EuAg2Zn3 (P6/mmm) by r²SCAN => optical absorption per unit volume of a small spherical particle in water between 400 and 700 nm 26 μm²/μm³, optical absorption per unit volume of a small spherical particle in water between 700 and 1350 nm 3.6 μm²/μm³